{"formula": "RbSiF5", "sg": "Pnma", "xc": "DFT-r2SCAN", "theoretical Eg (direct) [eV]": 8.32}
{"formula": "K6CuAsO2", "sg": "C2/m", "xc": "DFT-HSE06", "theoretical Eg (direct) [eV]": 1.53}